DFT results

Cu(111) (clean surface), reaction Hf(NMe2)4 → C8H23HfN4* + H* (by C-H scission; Hf(NMe2)4 = tetrakis(dimethylamido)hafnium) at a full inhibitor layer of hexafluoroacetylacetone (enol) (bound by Hhfac → C5HO2F6* + ½ H2; 2.7 per nm²), surface cell area 1.48 nm²
functional: r²SCAN+rVV10
remark: the inhibitors move aside, over an unknown barrier
Bader charge of the reacting Cu atom at the transition state: 0.07 e
Bader charge of the reacting C atom at the transition state: 0.58 e
Bader charge of the reacting H atom at the transition state: -0.21 e

Cu2O(100) with 5.6 bridging OH per nm² (a model of copper's native oxide), reaction [C2H3O2]* + Hf(NMe2)4 → NMe2* + [C2H3O2]Hf(NMe2)3* (Hf(NMe2)4 = tetrakis(dimethylamido)hafnium) at a full inhibitor layer of acetic acid (bound by AcOH + OH* → C2H3O2* + H2O; 5.6 per nm²), 1.43 nm² cell
functional: r²SCAN+rVV10
remark: an unconfirmed saddle
Bader charge of the reacting Cu atom at the transition state: 0.71 e
Bader charge of the reacting O atom at the transition state: -1.23 e
Bader charge of the reacting Hf atom at the transition state: 2.50 e
Bader charge of the reacting N atom at the transition state: -1.23 e